We ran r2SCAN+rVV10 on Ag substituting for Pd in SrPdP (P213) (1 in 8) and found that its electronic DOS in a window of about ±0.4 eV centered on the Fermi energy is 0.355 states/eV per atom.

We ran BLYP+D3(BJ) on KNaLiLaI6 (R3) and found that its formation energy per atom is -1.96 eV per atom.

When MgMnTeO6 (P312) is calculated with PBEsol+SOC (remark: not the ground state), the largest on-site spin moment is 2.653 Bohr magnetons and the maximum absolute site-resolved orbital moment m_orb is 0.020 Bohr magnetons.

We ran r2SCAN on Sc2MoCr (P4mm) and found that its lattice parameter a is 3.120 Å and its lattice constant c is 7.563 Å.

When Zn on the Al site in AlB2N3 (P6_3mc) (doped with 25% zinc) is calculated with PBEsol, the calculated maximum bandgap in the neighbourhood of the Fermi energy is 2.437 eV and the calculated gap between the highest occupied and lowest unoccupied levels is 0.000 eV.

We ran HSE06 on a neutral Si vacancy in Ge3Si (I-42d) (64-atom supercell, Ge-rich conditions) (remark: doubtful: it includes the strain energy of another functional's geometry) and found that its E_f is 3.17 eV.

We ran HSE06 on a (001)-oriented surface of Ti3W (Cmcm) (slab thickness = 4.4 Å) (remark: doubtful: it includes the strain energy of another functional's geometry) and found that its specific surface energy is 2.05 J m-2.

We ran HSE06 on Eu on the Rb site (next to 8 Rb and 6 Sb) in Rb5CuSb2 (R-3m) (substitution level 1/20) and found that its net spin magnetic moment per cell is 8 Bohr magnetons and its largest on-site spin moment is 7.095 Bohr magnetons.

When a neutral O vacancy (next to 2 Ru and 1 W) in WRuO4 (Cmmm) (simulation box of 24 atoms) is calculated with PBEsol, the electronic DOS in a window of about ±0.4 eV centered on the Fermi energy is 0.482 states/eV per atom.

We ran HSE06 on monoclinic Y2O3 and found that its calculated E_gap is 5.62 eV. Experiment gives Y2O3 (Ia-3) a band gap of 5.6 eV (approximate value).

We ran r2SCAN on a (11-20)-oriented surface of GePbC (P-3m1) (slab thickness = 7.7 Å) and found that its calculated E_gap is 0.00 eV.

We ran PBEsol on a (010)-oriented surface of PdNi2P (Cmcm) (slab thickness = 8.3 Å) and found that its electronic DOS in a window of about ±0.2 eV centered on the Fermi energy is 0.634 states/eV per atom.